ωB97M-V//ωB97X-D3(BJ) run on fragmentation pathway [BH3(NH3)]⁺ → BH2(NH3) + [H]⁺ (gas phase) (remark: not checked against measurements) finished: energy of dissociation at 0 K = 8.68 eV
ωB97M-V//ωB97X-D3(BJ) run on the gas-phase dissociation SnH(OMe)⁻ → Sn(OMe)⁻ + H (remark: not checked against measurements) finished: energy of dissociation at 0 K = 2.67 eV
ωB97M-V//ωB97X-D3(BJ) run on the gas-phase dissociation ScHEt2⁻ (rearranged) → ScEt2⁻ + H (remark: not checked against measurements) finished: energy of dissociation at 0 K = 2.89 eV
ωB97M-V//ωB97X-D3(BJ) run on gas-phase dissociation GaMe(iPr)⁺ → GaMe + iPr⁺ (remark: not checked against measurements) finished: energy of dissociation at 0 K = 2.45 eV
ωB97M-V//ωB97X-D3(BJ) run on reaction AsH2(CF3)⁺(g) → AsH2⁺(g) + CF3(g) (remark: not checked against measurements) finished: energy of dissociation at 0 K = 2.00 eV
ωB97M-V//ωB97X-D3(BJ) run on the gas-phase dissociation BH(NH2)2⁺ → BH(NH2)⁺ + NH2 (remark: not checked against measurements) finished: energy of dissociation at 0 K = 3.02 eV
ωB97M-V//ωB97X-D3(BJ) run on IrCl(NH2)⁺ → Ir(NH2)⁺ + Cl (gas phase) (remark: not checked against measurements) finished: energy of dissociation at 0 K = 3.10 eV
ωB97M-V//ωB97X-D3(BJ) run on gas-phase dissociation GeMe(OH)2⁻ → Ge(OH)2 + CH3⁻ (remark: not checked against measurements) finished: energy of dissociation at 0 K = 2.76 eV
ωB97M-V//ωB97X-D3(BJ) run on gas-phase dissociation OSiMe3⁻ → Si(O)Me2 + CH3⁻, parent molecule: trimethylsiloxyl radical (remark: not checked against measurements) finished: energy of dissociation at 0 K = 3.95 eV
ωB97M-V//ωB97X-D3(BJ) run on gas-phase dissociation SbH2(NMe2)⁺ → SbH(NMe2) + H⁺ (remark: not checked against measurements) finished: energy of dissociation at 0 K = 8.50 eV
ωB97M-V//ωB97X-D3(BJ) run on Cl atom loss from gas-phase SnH2Cl⁻ to give SnH2⁻ (remark: not checked against measurements) finished: energy of dissociation at 0 K = 4.26 eV
ωB97M-V//ωB97X-D3(BJ) run on gas-phase dissociation GeMe(NH2)2⁻ → GeMe(NH2)⁻ + NH2 (remark: not checked against measurements) finished: energy of dissociation at 0 K = 3.32 eV
ωB97M-V//ωB97X-D3(BJ) run on the gas-phase dissociation AlMe3(NHMe2)⁺ → AlMe2(NHMe2)⁺ + CH3 (remark: not checked against measurements) finished: energy of dissociation at 0 K = 0.51 eV
ωB97M-V//ωB97X-D3(BJ) run on fragmentation pathway [SnH3(OH)]⁺ → SnH2(OH) + [H]⁺ (gas phase) (remark: not checked against measurements) finished: energy of dissociation at 0 K = 6.36 eV
ωB97M-V//ωB97X-D3(BJ) run on gas-phase dissociation ZrCpF3⁺ → ZrF3⁺ + Cp (remark: not checked against measurements) finished: energy of dissociation at 0 K = 2.84 eV
ωB97M-V//ωB97X-D3(BJ) run on gas-phase dissociation InCl2(NMe2)⁻ → InCl2⁻ + NMe2 (remark: not checked against measurements) finished: energy of dissociation at 0 K = 0.87 eV